PBEsol predicts that In at the Zn position (In_Zn) in MgHfZn2 [Fm-3m, #225] (1/16 substitution) has a near-Fermi-level density of states (DOS, window half-width ≈ 0.4 eV) of 0.383 states/eV per atom.

r2SCAN+SOC predicts that ordered Cs0.75Rb0.25F2 [Immm, #71] has a near-Fermi-level density of states (DOS, window half-width ≈ 0.4 eV) of 0.621 states/eV per atom and an E_mix (ref. CsF2 and RbF2, both I4/mmm) of 4.539 meV per atom.

PBEsol gives neutral Ga on the Au site (Ga_Au) in LaAu4Ga3 [P4/mmm, #123] (32 atoms/cell) a near-Fermi-level density of states (DOS, window half-width ≈ 0.4 eV) of 0.430 states/eV per atom.

r2SCAN+rVV10 predicts that a neutral W vacancy in W2Ir9Ni [P4/mmm] (48-atom cell) has a near-Fermi-level density of states (DOS, window half-width ≈ 0.4 eV) of 0.803 states/eV per atom.

PBEsol gives neutral Pd on the Ni site (Pd_Ni) (site 5 of 5) in PtPd2Ni5 [Pmm2, #25] (32 atoms/cell) a near-Fermi-level density of states (DOS, window half-width ≈ 0.4 eV) of 1.477 states/eV per atom, a spin polarization near E_F of -51.57 %, a net spin magnetic moment per cell of 17.54 Bohr magnetons and a largest on-site spin moment of 0.771 Bohr magnetons.

r²SCAN predicts that a 2D sheet of ZrSnS2Se2 (-0.5% in-plane biaxial strain) has a near-Fermi-level density of states (DOS, window half-width ≈ 0.4 eV) of 0.104 states/eV per atom.

r2SCAN+SOC gives Pb at the Zr position (Pb_Zr) (site 4 of 4) in Zr5Te6 [P-3m1, #164] (1/15 substitution) a near-Fermi-level density of states (DOS, window half-width ≈ 0.4 eV) of 0.574 states/eV per atom.

r2SCAN+rVV10 predicts that Mo at the W position (Mo_W) (site 1 of 3) in ditungsten trinitride [Cm, #8] (1/12 substitution) (remark: doubtful: the average over energy may be far from the value at the Fermi level itself, and can even change the other way) has a near-Fermi-level density of states (DOS, window half-width ≈ 0.4 eV) of 0.080 states/eV per atom.

r²SCAN gives Fe at the Mn position (Fe_Mn) (site 1 of 2) in Mn3Ge [I4/mmm, #139] (1/24 substitution) a near-Fermi-level density of states (DOS, window half-width ≈ 0.4 eV) of 0.552 states/eV per atom, a spin polarization near E_F of -23.67 %, a net spin magnetic moment per cell of 10.66 Bohr magnetons and a largest on-site spin moment of 3.734 Bohr magnetons.

r²SCAN predicts that B at the N position (B_N) in TaMoN [P4/nmm, #129] (1/8 substitution) has a near-Fermi-level density of states (DOS, window half-width ≈ 0.4 eV) of 0.270 states/eV per atom.

TM predicts that Ag at the W position (Ag_W) in tungsten diphosphide [C2/m, #12] (dopant: Ag, 16.7%) has a near-Fermi-level density of states (DOS, window half-width ≈ 0.4 eV) of 0.351 states/eV per atom.

r²SCAN gives Te substituting for Sb in BaZn2Sb2 [I4/mmm] (1 in 10) a near-Fermi-level density of states (DOS, window half-width ≈ 0.4 eV) of 0.144 states/eV per atom.

r2SCAN+SOC predicts that Ca3Au2Zn2Sb4 [P-3m1, #164] has a near-Fermi-level density of states (DOS, window half-width ≈ 0.4 eV) of 0.122 states/eV per atom.

PBEsol predicts that a neutral vacancy on the Hf sublattice (V_Hf) (next to 4 Hf and 12 Zn) in ScHf3Zn8 [P3m1, #156] (36 atoms/cell) has a near-Fermi-level density of states (DOS, window half-width ≈ 0.4 eV) of 0.804 states/eV per atom.

HSE12s gives MgSc2InN [P4/mmm, #123] a near-Fermi-level density of states (DOS, window half-width ≈ 0.4 eV) of 0.128 states/eV per atom.

SCAN+rVV10 gives Ag at the Rh position (Ag_Rh) (site 1 of 2) in SrRh2 [P63/mmc, #194] (dopant: Ag, 4.17%) a near-Fermi-level density of states (DOS, window half-width ≈ 0.4 eV) of 0.910 states/eV per atom.

r2SCAN+D3(BJ)-ATM predicts that a neutral Ba vacancy in Ba2AgGa4Ge3 [P-4m2] (30-atom cell) has a near-Fermi-level density of states (DOS, window half-width ≈ 0.4 eV) of 0.321 states/eV per atom.

TM gives tantalum disulphide [R-3m, #166] a near-Fermi-level density of states (DOS, window half-width ≈ 0.4 eV) of 0.448 states/eV per atom.

HSE06 gives a neutral vacancy on the Ga sublattice (V_Ga) (next to 8 Ga and 4 Sc) in Sc2CoNiGa10 [P4/mmm, #123] (28 atoms/cell) a near-Fermi-level density of states (DOS, window half-width ≈ 0.4 eV) of 0.266 states/eV per atom.

PBEsol gives neutral Ca on the Cu site (Ca_Cu) in CaPt3Cu2 [P6/mmm, #191] (36 atoms/cell) a near-Fermi-level density of states (DOS, window half-width ≈ 0.4 eV) of 0.514 states/eV per atom.

PBEsol gives a neutral vacancy on the Ta sublattice (V_Ta) in HfTaFe4 [F-43m, #216] (24 atoms/cell) a near-Fermi-level density of states (DOS, window half-width ≈ 0.4 eV) of 1.022 states/eV per atom, a spin polarization near E_F of -5.95 % and a largest on-site spin moment of 1.734 Bohr magnetons.

r²SCAN gives Sn substituting for Ge in Mg2YCu2Ge2 [R-3m] (1 in 8) a near-Fermi-level density of states (DOS, window half-width ≈ 0.4 eV) of 0.206 states/eV per atom.

LDA predicts that Ba2AuIn4Ge3 [P-4m2, #115] has a near-Fermi-level density of states (DOS, window half-width ≈ 0.4 eV) of 0.408 states/eV per atom.

PBEsol gives Ni at the Ir position (Ni_Ir) (site 1 of 2) in Ir2Co3 [P-6m2, #187] (dopant: Ni, 25%) a near-Fermi-level density of states (DOS, window half-width ≈ 0.4 eV) of 1.213 states/eV per atom, a spin polarization near E_F of -16.95 %, a net spin magnetic moment per cell of 10.73 Bohr magnetons and a largest on-site spin moment of 1.715 Bohr magnetons.